## Sc4Sb3AsO12 (R3m, #160)
DFT-HSE06 results
calculated energy band gap: 4.81 eV

## CdSiN2(110) (I-42d, #122), t_film = 10.1 Å
DFT-HSE06 results
calculated energy band gap: 2.63 eV

## Ir2CoZn (I-4m2)
DFT-PBEsol results
average DOS within approximately ±0.2 eV of the Fermi level: 0.855 states/eV per atom
⟨vF⟩: 3.080 10⁵ m/s
Hill-averaged shear modulus GH: 118.7 GPa
Young's modulus E in the Hill approximation: 312.3 GPa
c11: 377.0 GPa
c12: 232.3 GPa

## Ba5Sr2Au2 (P-3m1, #164)
DFT-PBEsol results
calculated energy band gap: 0.00 eV